{"compound": "BaGaAlS4", "space_group": "P4/nbm", "method": "r2SCAN+rVV10", "ab-plane hole mass [mₑ]": 1.1, "effective hole mass along the crystallographic c axis [mₑ]": 1.4}
{"compound": "tetragonal intermetallic Y2MnNi3Ga4", "space_group": "P-4m2", "method": "r²SCAN", "elastic modulus c11 [GPa]": 134, "elastic modulus c12 [GPa]": 92.7, "elastic modulus c13 [GPa]": 95.0, "elastic modulus c33 [GPa]": 150, "elastic modulus c44 [GPa]": 51.8, "elastic modulus c66 [GPa]": 44.5}
{"compound": "orthorhombic scandium molybdenum carbide (Sc5Mo2C7)", "space_group": "Cmmm", "method": "r²SCAN", "B_0 [GPa]": 175}
{"compound": "orthorhombic intermetallic IrGa2", "space_group": "Pnma", "method": "r²SCAN", "number of electrons in occupied 5d states per Ir atom": 8.1, "occupied Ir 5d band centre relative to E_F [eV]": -3.14, "number of electrons in occupied 4s states per Ga atom": 1.0, "occupied Ga 4s band centre relative to E_F [eV]": -7.18, "number of electrons in occupied 4p states per Ga atom": 2.1, "occupied Ga 4p band centre relative to E_F [eV]": -4.58}
{"compound": "monoclinic Ge2AsTe4", "space_group": "C2/m", "method": "r2SCAN+rVV10", "reflectivity (450 nm) [%]": 61, "reflectivity (550 nm) [%]": 63, "reflectivity (633 nm) [%]": 62, "reflectivity (650 nm) [%]": 61}
{"compound": "monoclinic ScMo2O7F", "space_group": "P2/c", "method": "HSE06", "computed direct band gap [eV]": 4.30, "computed band gap with SOC [eV]": 3.96}
{"compound": "monoclinic lithium vanadium fluoride (LiVF4)", "space_group": "P2/c", "method": "r2SCAN+U", "valence band effective density of states N_v at 300 K [cm⁻³]": 3.1e+21, "energy offset ΔE to the next same-spin valence band [eV]": 0.00}
{"compound": "orthorhombic gadolinium ruthenium oxide (Gd3RuO7)", "space_group": "Cmcm", "method": "r²SCAN", "m*_h,b [mₑ]": 1.8, "effective hole mass along the crystallographic c axis [mₑ]": 4.3, "effective mass of holes in the a direction [mₑ]": 7.2}
{"compound": "LaRuGa", "space_group": "C2/m", "method": "r²SCAN", "interband ε_2 averaged over 800–2500 nm": 33}
{"compound": "CH4O7P2Pu", "space_group": "P-1", "method": "r2SCAN+rVV10", "magnetic moment per atom [Bohr magnetons per atom]": 0.27}
{"compound": "orthorhombic aluminum americium sulfide (AlAm3S6)", "space_group": "Cmc21", "method": "r²SCAN", "Am spin moment magnitude (with SOC) [μB]": 5.65, "S spin moment magnitude (with SOC) [μB]": 0.09, "total m_s (with SOC) [μB per formula unit]": 17.55}
{"compound": "tetragonal gold indium tin antimonide (Au4InSnSb2)", "space_group": "I4/mmm", "method": "r²SCAN", "optical absorption per unit volume of a small spherical particle in water between 400 and 700 nm [μm²/μm³]": 6.7, "optical absorption per unit volume of a small spherical particle in water between 700 and 1350 nm [μm²/μm³]": 2.1}
{"compound": "orthorhombic intermetallic YZrCu", "space_group": "Cmcm", "method": "r²SCAN", "N(E_F) [per eV per atom]": 1.12}
{"compound": "triclinic C8H14N6S2Zn", "space_group": "P-1", "method": "HSE06", "computed band gap E_g [eV]": 2.50}
{"compound": "C7H12N2O2", "space_group": "P-1", "method": "r2SCAN+rVV10", "average electron effective mass [mₑ]": 4.70}
{"compound": "orthorhombic LaMgB3O7", "space_group": "Cmme", "method": "r²SCAN", "elastic modulus c11 [GPa]": 376, "elastic modulus c12 [GPa]": 132, "elastic modulus c13 [GPa]": 86.5, "elastic modulus c22 [GPa]": 446, "elastic modulus c23 [GPa]": 86.1, "elastic modulus c33 [GPa]": 363}
{"compound": "tetragonal Ba2ZnGe2O7", "space_group": "P-421m", "method": "r²SCAN", "number of electrons in occupied 5p states per Ba atom": 5.9, "occupied Ba 5p band center relative to the valence band maximum [eV]": -10.16, "number of electrons in occupied 3d states per Zn atom": 9.9, "occupied Zn 3d band center relative to the valence band maximum [eV]": -3.69, "number of electrons in occupied 4s states per Ge atom": 0.5, "occupied Ge 4s band center relative to the valence band maximum [eV]": -6.58}
{"compound": "monoclinic silver indium iodide (AgInI2)", "space_group": "C2/m", "method": "r2SCAN+rVV10", "computed lowest direct energy gap with spin–orbit effects [eV]": 1.83}
{"compound": "triclinic FrHPO3F", "space_group": "P-1", "method": "r2SCAN shifted to the HSE06 gap", "refractive index n (λ → ∞)": 1.53, "optical dielectric constant": 2.35, "refractive index at 589 nm": 1.54, "birefringence in the long-wavelength limit": 0.073, "birefringence value (Δn) at λ = 589 nm": 0.075, "Abbe coefficient": 80}
{"compound": "KZnBr3·2H2O", "space_group": "P21/c", "method": "r²SCAN", "B_0 [GPa]": 14}
{"compound": "tetragonal strontium iridium palladium arsenide (Sr2Ir3PdAs4)", "space_group": "P-4m2", "method": "r²SCAN", "total DOS at the Fermi energy calculated with SOC [per eV per atom]": 0.41}
{"compound": "orthorhombic intermetallic Y2Ni9Ga", "space_group": "Cmmm", "method": "r²SCAN", "cell volume per atom [Å3/atom]": 13.5}
{"compound": "monoclinic Ac2Fe2Ge2N", "space_group": "C2/m", "method": "r²SCAN", "number of electrons in occupied 6d states per Ac atom": 2.0, "occupied Ac 6d band centre relative to E_F [eV]": -2.96, "number of electrons in occupied 5f states per Ac atom": 0.4, "occupied Ac 5f band centre relative to E_F [eV]": -3.05, "number of electrons in occupied 3d states per Fe atom": 6.5, "occupied Fe 3d band centre relative to E_F [eV]": -3.01}
{"compound": "Hf3PdAu2Al3", "space_group": "P-62m", "method": "r²SCAN", "⟨V_Bader⟩(Hf) [Å3]": 14.4, "⟨V_Bader⟩(Pd) [Å3]": 29.7, "⟨V_Bader⟩(Au) [Å3]": 30.2, "⟨V_Bader⟩(Al) [Å3]": 9.1}
{"compound": "monoclinic lanthanum platinum antimonide (LaPt2Sb2)", "space_group": "P21/m", "method": "r²SCAN", "B_0 [GPa]": 115}
{"compound": "monoclinic intermetallic Nb4W3", "space_group": "Cm", "method": "r²SCAN", "reflectivity (450 nm) [%]": 55, "reflectivity (550 nm) [%]": 57, "reflectivity (633 nm) [%]": 59, "reflectivity (650 nm) [%]": 60}
{"compound": "hexagonal hafnium tin arsenide (HfSnAs2)", "space_group": "P-6m2", "method": "r²SCAN", "hafnium 5d density of states at the Fermi energy per eV per hafnium atom": 0.29, "tin 5s density of states at the Fermi energy per eV per tin atom": 0.045, "tin 5p density of states at the Fermi energy per eV per tin atom": 0.063, "arsenic 4s density of states at the Fermi energy per eV per arsenic atom": 0.010, "arsenic 4p density of states at the Fermi energy per eV per arsenic atom": 0.11}
{"compound": "orthorhombic NdCoO3", "method": "r2SCAN+U shifted to the HSE06 gap", "refractive index n (λ → ∞)": 2.41, "optical dielectric constant": 5.81, "refractive index at 589 nm": 2.57, "birefringence in the long-wavelength limit": 0.035, "birefringence value (Δn) at λ = 589 nm": 0.044, "Abbe coefficient": 9.9}
{"compound": "monoclinic calcium yttrium niobium oxide (Ca2YNbO6)", "space_group": "P21/c", "method": "r²SCAN", "m_h* (9° from c*) [mₑ]": 2.1, "m*_h,b [mₑ]": 8.0, "hole eff. mass (9° from a) [mₑ]": 11}
{"compound": "tetragonal AcCdSbO", "space_group": "P4/nmm", "method": "r²SCAN", "effective mass of electrons in the (001) plane [mₑ]": 0.16, "electron mass parallel to the c-axis [mₑ]": 1.4}
{"compound": "orthorhombic intermetallic Na3Ba7Pt2", "space_group": "Cmmm", "method": "r²SCAN", "Re ε_r at 633 nm wavelength": -5.7, "optical dielectric constant (imaginary part, 633 nm)": 4.8}
{"compound": "hexagonal gadolinium platinum phosphide (GdPtP)", "space_group": "P-6m2", "method": "r²SCAN", "shear modulus G [GPa]": 52.9, "Young's modulus E [GPa]": 140, "Poisson coefficient": 0.33, "ρ [g/cm³]": 10.9, "bulk modulus [GPa]": 128, "universal anisotropy index A^U": 0.26}